Calculations on monoclinic Sc4IrCuAuIn (P2/m, no. 10) with SevenNet-l3i5 (machine-learned potential) yield a bulk modulus of 80 GPa.